DFT results

formula; symmetry; case; method; result
Hf3Ti3Ge2B; P-62m; partner: sapphire(0001); r2SCAN meta-GGA; "W_ad on α-Al2O3(0001) (r2SCAN) 1.46 J/m^2; W_adh/(2γ_film) on a sapphire(0001) substrate calculated with r²SCAN 0.30; r2SCAN interface energy with α-Al2O3(0001) 2.81 J/m^2"
Ta6C5; C2/m; -; r2SCAN meta-GGA; "W_ad on α-Al2O3(0001) (r2SCAN) 0.72 J/m^2; r2SCAN interface energy with α-Al2O3(0001) 3.11 J/m^2; W_adh/(2γ_film) on a sapphire(0001) substrate calculated with r²SCAN 0.18"
ZnReHf2; Fm-3m, no. 225; partner: sapphire(0001); r2SCAN meta-GGA; W_ad on α-Al2O3(0001) (r2SCAN) 3.12 J/m^2
Ta3MoNi2B4; Pmm2; partner: sapphire(0001); r2SCAN meta-GGA; "W_ad on α-Al2O3(0001) (r2SCAN) 3.36 J/m^2; W_adh/(2γ_film) on a sapphire(0001) substrate calculated with r²SCAN 0.40"
B2 nickel monoaluminide; -; -; r2SCAN meta-GGA; "W_ad on α-Al2O3(0001) (r2SCAN) 1.63 J/m^2; r2SCAN interface energy with α-Al2O3(0001) 2.42 J/m^2; W_adh/(2γ_film) on a sapphire(0001) substrate calculated with r²SCAN 0.38"
AlNiSc; Cmcm, no. 63; partner: sapphire(0001); r2SCAN meta-GGA; W_ad on α-Al2O3(0001) (r2SCAN) 2.40 J/m^2
orthorhombic molybdenum nickel boride; -; partner: sapphire(0001); r2SCAN meta-GGA; "W_ad on α-Al2O3(0001) (r2SCAN) 2.52 J/m^2; W_adh/(2γ_film) on a sapphire(0001) substrate calculated with r²SCAN 0.33"
BeHf6Ge2; P-62m, no. 189; partner: sapphire(0001); r2SCAN meta-GGA; "W_ad on α-Al2O3(0001) (r2SCAN) 1.80 J/m^2; W_adh/(2γ_film) on a sapphire(0001) substrate calculated with r²SCAN 0.45"
Ta5Ti3C4; Pmc21, no. 26; partner: sapphire(0001); r2SCAN meta-GGA; "W_ad on α-Al2O3(0001) (r2SCAN) 2.59 J/m^2; W_adh/(2γ_film) on a sapphire(0001) substrate calculated with r²SCAN 0.39"
Hf4Os3Zn; R-3m; partner: sapphire(0001); r2SCAN meta-GGA; W_ad on α-Al2O3(0001) (r2SCAN) 3.12 J/m^2